Within r2SCAN+rVV10//rev-vdW-DF2, HMe-amd adsorbed on Cu(111) (HMe-amd: N,N'-dimethylacetamidine) (remark: the same calculation in rev-vdW-DF2 missed its lab check) is found to have an adsorption energy E$_{ads}$ (negative = bound) of -1.24 eV and a formation energy E$_f$ with respect to gaseous CH$_4$, NH$_3$ and H$_2$ of 3.90 eV.